Calculated properties

parallel bilayer of WSi2N4 on MoSi2N4 in AbBcBbA BcCaCcB stacking, registry given bottom first, anions in caps, strained to a shared lattice constant a; DFT-LDA (remark: not checked against measurements); theoretical energy gap 1.65 eV
a 5-layer stack of WS2 in AbA CaC BcB CaC AcA stacking, sites lettered from the bottom, anions in capitals; HSE06 on r2SCAN+rVV10 geometries (remark: not checked against measurements); theoretical energy gap 1.68 eV
wz-GaN with Si and compensating vacancies on 18.8% and 6.25% of the cation lattice sites, respectively, 0 GPa, Ga₃₆Si₉N₄₈ quasirandom supercell, single configuration; HSE (remark: this method missed its lab check); theoretical energy gap (counting any defect levels) 3.04 eV
polar orthorhombic (Pca21) HfO2 with Ta on 12.5% of the cation sites and compensating vacancies on 3.12% of the cation sites, stress-free, one quasi-random Hf27Ta4O64 cell; HSE06 on r2SCAN+rVV10 geometries (remark: not checked against measurements); theoretical energy gap (counting any defect levels) 5.16 eV
polar orthorhombic (Pca21) HfO2 with Ca on 3.12% of the cation sites and compensating vacancies on 1.56% of the O sites, (001) film at -3% biaxial strain, one quasi-random Hf31CaO63 cell; r2SCAN+rVV10 (remark: not checked against measurements); theoretical energy gap (counting any defect levels) 4.06 eV
polar orthorhombic (Pca21) HfO2, (111) film at +1% biaxial strain; r2SCAN+rVV10 (remark: not checked against measurements); theoretical energy gap 4.94 eV
vacancy-compensated Mg-doped ZrO₂ (monoclinic, P21/c) with 6.25% Mg on cation sites and 3.12% vacancies on O sites, polar-phase (001) in-plane lattice, ε_∥ = +2%, this phase in its lowest-energy epitaxial orientation, single quasirandom Zr₃₀Mg₂O₆₂ supercell; r2SCAN+rVV10 (remark: not checked against measurements); theoretical energy gap (counting any defect levels) 4.06 eV
Sr-doped polar orthorhombic Hf₀.₅Zr₀.₅O₂ (Pca2₁) with Sr on 3.12% of cation sites and charge-compensating vacancies on 1.56% of O sites, (111) film, in-plane biaxial strain -1%, a single quasi-random Zr₁₆Hf₁₅SrO₆₃ configuration; GGA-PBEsol (remark: not checked against measurements); theoretical energy gap (counting any defect levels) 3.60 eV
tetragonal (P42/nmc) ZrO2 with Al on 6.25% of the cation sites and F on 3.12% of the anion sites, stress-free, one quasi-random Zr30Al2O62F2 cell; HSE (remark: not checked against measurements); theoretical energy gap (counting any defect levels) 5.80 eV
5-layer stack of BN in Ab Ca Ab Bc Cb stacking, registry given bottom first, anions in caps; DFT-LDA (remark: not checked against measurements); theoretical energy gap 3.92 eV
La-doped polar orthorhombic HfO₂ (Pca2₁) with La on 6.25% of cation sites and charge-compensating vacancies on 1.56% of O sites, (111) film, in-plane biaxial strain -2%, a single quasi-random Hf₃₀La₂O₆₃ configuration; r2SCAN+rVV10 (remark: not checked against measurements); theoretical energy gap (counting any defect levels) 3.99 eV
P21/c monoclinic HfO₂ with cation-site Sc (3.12%) and anion-site F (1.56%), 0 GPa, Hf₃₁ScO₆₃F quasirandom supercell, single configuration; HSE (remark: not checked against measurements); theoretical energy gap (counting any defect levels) 5.74 eV